DFT results

beta-trisilicon tetranitride, Pb_Si, charge -1, spin 1/2, about Cs symmetry, nucleus: Si with 4 N at 1.65 to 1.76 Å, 3.04 Å from the atom with the most spin, mean of 2 alike
functional: HSE06
remark: this charge is never the stable one; the isotropic part lacks core polarization
principal ²⁹Si hyperfine value (smallest in size): 7.00 MHz
principal ²⁹Si hyperfine value (middle in size): 8.82 MHz
principal ²⁹Si hyperfine value (largest in size): 9.57 MHz

4H-carborundum, vanadium substitutional on silicon next to a native carbon interstitial, 4H polytype, charge 0, spin 1/2, on the quasi-cubic site of Si, about Cs symmetry, nucleus: Si with 4 C at 1.86 to 1.90 Å, 3.11 Å from the atom with the most spin, mean of 2 alike
functional: HSE06
remark: the isotropic part lacks core polarization
principal ²⁹Si hyperfine value (smallest in size): -22.8 MHz
principal ²⁹Si hyperfine value (middle in size): -23.4 MHz
principal ²⁹Si hyperfine value (largest in size): -27.6 MHz

diamond cubic Si (space group Fd-3m), Au on Si's site next to Ga on Si's site, charge -1, spin 1/2, about Cs symmetry, nucleus: Si with 4 Si at 2.32 to 2.36 Å, 4.69 Å from the atom with the most spin, mean of 2 alike
functional: HSE06
remark: the isotropic part lacks core polarization
principal ²⁹Si hyperfine value (smallest in size): -11.4 MHz
principal ²⁹Si hyperfine value (middle in size): -11.4 MHz
principal ²⁹Si hyperfine value (largest in size): -18.9 MHz

zircon-type hafnium(IV) silicate, (Ti_Hf + V_O) complex, charge -2, spin 1, about Cs symmetry, nucleus: Si with 3 O at 1.69 to 1.70 Å, 2.85 Å from the atom with the most spin
functional: HSE06
remark: the isotropic part lacks core polarization
principal ²⁹Si hyperfine value (smallest in size): 42.3 MHz
principal ²⁹Si hyperfine value (middle in size): 43.9 MHz
principal ²⁹Si hyperfine value (largest in size): 48.4 MHz